First-principles data

| Compound | Symmetry | Case | Functional | Theoretical widest band gap in the vicinity of the Fermi level [eV] | Theoretical energy gap between occupied and unoccupied states [eV] |
|---|---|---|---|---|---|
| MgAl2GeN4 | No. 6 | nitrogen-site oxygen (next to 1 Al, 1 Ge and 2 Mg), 1 in 16 | hybrid DFT (HSE06) | 3.352 | 0.000 |